r²SCAN predicts that orthorhombic ZnSiN2 in Pmc2_1 has an enthalpy of formation of -0.91 eV per atom.
r²SCAN predicts that orthorhombic VWMnB4 in Imm2 has an enthalpy of formation of -0.51 eV per atom.
HSE06 predicts that cubic Rb2NaMoCl6 in Fm-3m has an enthalpy of formation of -1.73 eV per atom.
HSE06+D3 predicts that K4BeAs2 in R-3m has an enthalpy of formation of -0.48 eV per atom.
r2SCAN+U predicts that triclinic Na2Ni3O5 in P-1 has an enthalpy of formation of -1.23 eV per atom.
r2SCAN+rVV10 gives hexagonal AgTaS2 in P6_3mc an enthalpy of formation of -0.87 eV per atom.
r²SCAN gives cubic Ti6Al2H in Fm-3m an enthalpy of formation of -0.35 eV per atom.
r²SCAN gives AgCuHgGeTe4 in I-4 an enthalpy of formation of -0.14 eV per atom.
r²SCAN gives Sr3Hf2O7 in Ccce an enthalpy of formation of -3.55 eV per atom.
r²SCAN gives monoclinic Sc5S6 in C2/m an enthalpy of formation of -2.21 eV per atom.
PBEsol predicts that tetragonal YCo2B2C in I4/mmm has an enthalpy of formation of -0.49 eV per atom.
PBEsol gives Cr4ZnGaC2 in P-6m2 an enthalpy of formation of -0.15 eV per atom.
HSEsol gives tetragonal MgIn2S4 in P4_122 an enthalpy of formation of -0.98 eV per atom.
r2SCAN+rVV10 gives hexagonal DyAlCO in P6_3mc an enthalpy of formation of -1.89 eV per atom.
r²SCAN predicts that orthorhombic ScIrSi2 in Pnma has an enthalpy of formation of -0.94 eV per atom.
r²SCAN predicts that orthorhombic ThGe2 in Cmmm has an enthalpy of formation of -0.67 eV per atom.
rev-vdW-DF2 gives β-InSe in P63/mmc an enthalpy of formation of -0.49 eV per atom. In the lab, InSe (phase not stated) shows a formation enthalpy of -118 kJ/mol (298.15 K).
r2SCANh gives Fe2GeO4 in Fd-3m an enthalpy of formation of -1.70 eV per atom.
r2SCAN+rVV10 gives orthorhombic WF6 in Pnma an enthalpy of formation of -2.91 eV per atom. When WF6 (phase not stated) is measured, the formation enthalpy is -418.2 kcal/mol, or -2.591 eV/atom (solid, referred to 298 K, above its melting point).
r2SCAN+U gives triclinic Cu2Mg(PO4)2 in P-1 an enthalpy of formation of -2.13 eV per atom.
r²SCAN predicts that orthorhombic BaSeF in Cmce has an enthalpy of formation of -2.89 eV per atom.
r2SCAN+rVV10 gives orthorhombic AgInS2 an enthalpy of formation of -0.55 eV per atom.
r²SCAN predicts that YPdPt4 in F-43m has an enthalpy of formation of -0.75 eV per atom.
r2SCANh gives monoclinic CaV3O8 in C2/m an enthalpy of formation of -2.78 eV per atom.
r2SCAN+rVV10 predicts that orthorhombic K2SnTe2 in Cmc2_1 has an enthalpy of formation of -0.88 eV per atom.
r²SCAN gives orthorhombic Mg2Pd5Sn in Pbam an enthalpy of formation of -0.67 eV per atom.
r2SCAN+U gives tetragonal Mg4VO5 in I4/m an enthalpy of formation of -2.85 eV per atom.
r²SCAN predicts that AgInSnS4 in Imma has an enthalpy of formation of -0.56 eV per atom.
r2SCAN+U gives monoclinic Ba3FeNb2O9 in C2/m an enthalpy of formation of -3.09 eV per atom.
r²SCAN predicts that hexagonal ordered Hg0.25Cd0.75 in P6_3/mmc has an enthalpy of formation of 0.01 eV per atom. Experimentally, Cd3Hg (phase not stated) has a formation enthalpy of -6.52 kJ/mol.
r²SCAN gives tetragonal Li4TiS4 in I-42m an enthalpy of formation of -1.50 eV per atom.
r²SCAN gives SrNi2F6 in P-31m an enthalpy of formation of -2.90 eV per atom.